Computed values

Calculations on a sheet of cadmium iodide in P3̄m1, trigonal (3 monolayers) with HSE06+D3 yield a cleaving energy of 0.14 J m-2.